First-principles data

crystal & case & theory & remark & result \\
\hline
freestanding (001)-oriented HfO2 thin film 2 cation layers thick, cut from the ferroelectric orthorhombic Pca2_1 phase & 26 Å² surface cell, each face with 2 O replaced at 2 F per O, polar along [001], faces identified by polarization as cut & PBEsol on r²SCAN+rVV10 geometries & not checked against measurements; the film left that phase as it relaxed, and what it became depends on the search & area-normalized excess energy ΔE/2A (average of both faces, relative to the crystal and free HF and H2O at 0 K) -1.345 J/m^2; energy measured from bulk monoclinic (P21/c) and reservoirs of free HF and H2O at 0 K -1040.2 meV per cation; vacuum level difference between the polar faces (positive minus negative) 0.00 eV \\
freestanding (011)-oriented ZrO2 thin film 8 cation layers thick, cut from the ferroelectric orthorhombic Pca2_1 phase & polarization along c, H2O adsorbed on both sides, 3 per side per 38 Å² surface cell & r²SCAN+rVV10 & not checked against measurements; includes the effect of the field from its faces' net charge & surface excess energy per unit area relative to the parent crystal and gaseous H2O at 0 K, averaged over both sides 0.039 J/m^2; excess energy over the bulk monoclinic (P21/c) polymorph and free H2O molecules at 0 K 46.4 meV per cation \\
freestanding (101)-oriented Hf0.5Zr0.5O2 thin film 4 cation layers thick, cut from the ferroelectric orthorhombic Pca2_1 phase & P ∥ c, alternating Hf/Zr planes, unpassivated & one-shot HSE06 on r²SCAN+rVV10 orbitals and geometries & not checked against measurements; includes the effect of the field from its faces' net charge & surface excess energy per unit area relative to the parent crystal, averaged over both sides 1.696 J/m^2; energy with respect to the bulk monoclinic (P21/c) phase 1040.3 meV per cation \\